compound & case & functional & remark & initial mean ICOHP of intact Ge–Ge backbonds, surface Ge later bonded to 1 added O [eV] & final-state average ICOHP of the unbroken back bonds to Ge of surface Ge atoms having 1 added O neighbours [eV] \\
\hline
Ge(110), with one H on each top Ge atom, after adsorbing 4.4 O per nm² & 1.36 nm² cell & r2SCAN+rVV10 & from a provisional projection & -5.32 & -5.36 \\